| formula | system | functional | remark | log10 of the net rate per site in s⁻¹, ignoring competing reactions (150 °C) | log10 of the net rate per site in s⁻¹, ignoring competing reactions (250 °C) | log10 of the net rate per site in s⁻¹, ignoring competing reactions (350 °C) |
|---|---|---|---|---|---|---|
| amorphous SiO2 with 4.1 OH per nm² | reaction O-H* + HfCp(NMe2)3 → O-Hf(C5H5)(NMe2)2* + HNMe2 (HfCp(NMe2)3 = (cyclopentadienyl)tris(dimethylamido)hafnium) at a full inhibitor layer of butylphosphonic acid (bound by BuPO3H2 + OH* → PC4H10O3* + H2O; 3.4 per nm²), less one molecule per cell,, 1.45 nm² cell, gas at 10 Pa | transition-state theory on r2SCAN+rVV10 | not checked against measurements; a spectator ligand has slipped on or left its metal; one patch of a glass that a learned potential made; the slab has a lower form; with estimated vibrations | -8.5 | -7.8 | -7.3 |